## Ir1 Li1 S2 (P-3m1)
GGA-PBEsol results
elastic Debye temperature: 336.8 K

## Ba1 Pb1 Se2 (P63/mmc)
LDA results
elastic Debye temperature: 201.8 K

## B1 I1 Mg2 N2 (C2/c)
B3LYP results
elastic Debye temperature: 418.1 K

## Ag1 O2 Pb1 (P4/mmm)
HSE results
elastic Debye temperature: 281.8 K

## Mo6 Nb1 Ti1 (Amm2)
GGA-PBEsol results
elastic Debye temperature: 432.1 K

## trigonal barium disilicide (P-3m1), external pressure of 1 GPa
GGA-PBEsol results
elastic Debye temperature: 349.2 K
experimental value: BaSi2 (Pnma) at ambient pressure: Debye temperature = 260 K

## Al1 C2 Hf1 (P4/mmm)
HSE results
elastic Debye temperature: 515.2 K

## Al3 As4 Ga2 P1 (Imm2)
PET-OMat-S (machine-learned potential) results
elastic Debye temperature: 371.8 K